First-principles data

| Formula | Space group | Case | Theory | Result |
|---|---|---|---|---|
| orthorhombic hafnium tantalum titanium silicide Hf3Ta4TiSi4 | Amm2, No. 38 | ε_biax = +1% in the (001) plane | HSE06 | D(E) averaged from about 0.4 eV below to about 0.4 eV above EF 0.417 states/eV per atom; energy relative to the unstrained structure 3.832 meV per atom; average of the two in-plane principal stresses (tension taken as positive) 3.648 GPa |
| orthorhombic HfTi2Fe3Rh3Ga3 | Imm2, No. 44 | lattice fixed to that of HfTi2Fe3Co3Ga3 | PBEsol | D(E) averaged from about 0.4 eV below to about 0.4 eV above EF 0.229 states/eV per atom |